Computed values

Compound, Case, Functional, Remark, Result
O vacancy occupied by a single H atom in amorphous In-Ga-Zn-O (In:Ga:Zn = 2:1:3), -, DD-PBE0, "a learned potential made the glass; not checked against measurements; leaves out levels buried in the valence band; some of its traps are shallow in r2SCAN, and may ionise in a larger cell", "inter-site standard deviation of the occupied defect-state Kohn-Sham eigenvalue, charge -1 0.37 eV"
intrinsic fault in the (111) stacking of a random fcc Cu0.833Ga0.167 alloy, without segregation, PBEsol on r2SCAN geometries, the same calculation in r2SCAN missed its lab check, fault energy -18.6 mJ/m²
hexagonal BN, Fe_{i}, DD-RSH-CAM, a lower state may be missing; this method missed its lab check on levels, "E_ZPL (electron capture, initial charge +2) 4.24 eV; structural relaxation energy after a defect of charge +2 captures an electron 0.49 eV; mean phonon energy ħω for electron capture at q = +2 126 meV; Huang–Rhys factor (lower bound) for electron capture in the +2 charge state 3.9; classical barrier for nonradiative electron capture in the +2 charge state 7.10 eV; peak emission energy Eem for electron capture at charge +2 (if radiative) 3.75 eV"
bare TiN(100), "reaction EtSH → SH* + C2H5* (EtSH = ethanethiol), 1.16 nm² cell", rev-vdW-DF2//r2SCAN+rVV10, not checked against measurements, E(adsorbed products) − E(separated reactants) -1.07 eV
hydroxylated α-Al2O3(0001) slab carrying 15.3 bridging OH groups per square nanometer of surface, "Al atom (in C2H5Al; bonded to C, and to 3 O of the surface) of the adsorbed product of the step O-H* + O-AlEt2* → (O)2AlEt* + C2H6 (earlier: AlEt3 monomer binds at O-H and loses Et as C2H6), coverage 0.73 per nm²", HSE06 ΔSCF on r2SCAN+rVV10 geometries, not checked against measurements; the product may have lower forms, ΔEB(Al 2p3/2) vs. gas-phase Al(C2H5)3 (Al bonded to 3 C) -1.65 eV
amorphous Si3N4 with 4.3 NH2 and 4.3 NH per nm², "reaction Mo(CO)6 → MoC6O6(NH2)* (in which the surface's Si-N bond parts, with what it took from the surface in brackets) at a full inhibitor layer of acetylacetone (enol) (bound by Hacac + NH2* → C5H7O2* + NH3; 3.4 per nm²), 1.16 nm² cell", r2SCAN+rVV10, "not checked against measurements; from a constrained structure, not a true saddle; its edge-sharing tetrahedra may be unusually reactive; one patch of a glass that a learned potential made; the slab has a lower form", "apparent activation energy relative to the separated reactants 3.88 eV; activation energy from the adsorbed state 4.39 eV; change in transition-state energy on inhibition, inhibited minus uninhibited, most favourable site on each surface 2.88 eV"
"ZnO in the flat-layer P6_3/mmc-type hexagonal structure (planarity imposed), 25% of cation sites occupied by Be", "stress-free, one quasi-random Zn36Be12O48 cell", r2SCAN+rVV10, -, mean Bader net atomic charge on zinc 1.31 e; mean Bader net atomic charge on beryllium 1.76 e; mean Bader net atomic charge on oxygen -1.42 e
amorphous LaAlO3 network, "reaction La-O + NH3 → La-NH2 + H-O of one molecule with one La-O bond, at one 2.45 Å bond picked as typical, with the attacked La bonded to 6 O, and the leaving O to 1 Al and 3 La at angles of 99°, 112° and 121° to the bond", r2SCAN on r2SCAN+rVV10 geometries, "barely checked against measurements; a learned potential made the glass; other bonds change too; probably about 0.2 eV too low, to judge by coupled cluster on molecules; the search is unsure in glasses with a metal; the attacked bond doesn't fully break; a higher saddle may lie on the way", saddle-point energy (isolated molecule + pristine glass taken as zero) 2.21 eV; energy barrier relative to the most stable pre-reaction complex at the bond 0.17 eV
one added water molecule (whole or as two hydroxyls) in amorphous In-Ga oxide (In:Ga = 2:1), "at a site beside a void where it rests at charge 0 as a whole molecule, with O bonded to In at 2.39 Å", HSE, "a learned potential made the glass; not checked against measurements, and a related check on crystals missed; one site in one model", energy difference ΔE (two hydroxyls minus intact molecule) 0.02 eV
gas-phase reaction Zr(NMe2)(OiPr)3 → Zr(OiPr)3 + NMe2, -, PBE0-D3(BJ), -, "r(Zr-N), leaving ligand, reactant geometry 2.043 Å; cumulative Wiberg-Mayer bond order of the leaving ligand to the remaining fragment 0.94; inverse compliance constant of the breaking bond 290 N/m; total Bader charge of the departing ligand in the reactant complex -0.59 e; non-ZPE-corrected dissociation energy to fragments in their unrelaxed geometries 384 kJ mol⁻¹"
gas-phase dissociation Ge(tBu)Cl3⁺ → Ge(tBu)Cl2 + Cl⁺, -, ωB97M-V//ωB97X-D3(BJ), not checked against measurements, energy change on dissociation at 0 K 7.56 eV
gas-phase reaction Si(NMe2)3(OSiH3) → Si(NMe2)2(OSiH3) + NMe2, -, PBE0-D3(BJ), not checked against measurements, bond dissociation enthalpy at 298 K 398.6 kJ mol⁻¹; reaction entropy at a temperature of 298 K and a pressure of 1 bar 203 J/(mol K)